Simulation summary

Crystal & Space group & Case & Functional & Density of electronic states g(E) within roughly 0.4 eV on either side of the Fermi level [states/eV per atom] \\
\hline
GaAlRu$_8$TaZr$_5$ & P2/m, no. 10 & - & MGGAC & 0.255 \\
Sr2Cu4SnGe3 & P-4m2 & neutral Sn vacancy, 40-atom cell & optPBE-vdW & 0.433 \\